First-principles data

- PrNiSi (I4_1md): PBEsol ΔE_f -0.7 eV per atom
- MnNbO3 (R-3c), no spin: PBEsol DOS near E_F (about ±0.2 eV) 1.511 states/eV per atom, ΔE vs. FM start 2078 meV per Mn atom
- MoMn2Al5 (I4/mmm): SevenNet-l3i5 (machine-learned potential) bulk modulus 142 GPa
- CoAu2CuIn (P3m1): PBEsol net magnetization 0.2 μB per atom